DFT results

When the (110) surface of LiCu2Si (Fm-3m) (6.0 Å film) is calculated with GGA-PBEsol, the E$_{surf}$ is 1.31 J m⁻². When the (1 1 0) face of CuY$_3$ (P4/mmm) (film thickness 4.9 Å) is calculated with r2SCAN+SOC (remark: doubtful: it includes the strain energy of another functional's geometry), the E$_{surf}$ is 0.95 J m⁻².